First-principles data

At the r2SCAN with HSE06 band edges level, a Sn-on-Zn substitution in ordered ZnSe0.25S0.75 (P-43m) (ordered phase of the alloy) (remark: a charge may not be stable; such peaks were too low in GaN) shows an emission peak if radiative (hole capture at charge 0) of 0.95 eV.
At the r2SCAN+rVV10 with HSE06 band edges level, a Ga-on-Mo substitution in hexagonal MoTe2 (remark: a charge may not be stable; such peaks were too low in GaN; this method missed its lab check on levels) shows an emission peak if radiative (hole capture at charge -1) of 0.54 eV.
At the r2SCAN with HSE06 band edges level, a Se-on-O substitution in orthorhombic ZrPbO3 (4f site, 2-fold Zr coordination, mean distance 2.05 Å) (remark: an unsure finite-size correction; a lower state may be missing; such peaks were too low in GaN) shows an emission peak if radiative (electron capture at charge +6) of 1.63 eV.
According to r2SCAN with HSE06 band edges, interstitial Au in HfZrO4 (P21) (an ordered alloy) (remark: a lower state may be missing; the carriers may be the host's own; such peaks were too low in GaN) has an emission peak if radiative (hole capture at charge -1) of 1.94 eV.
At the r2SCAN with HSE06 band edges level, a Re-on-Ga substitution in ordered Ga0.25Al0.75P (P-43m) (ordered phase of the alloy) (remark: such peaks were too low in GaN) shows an emission peak if radiative (electron capture at charge +1) of 1.25 eV.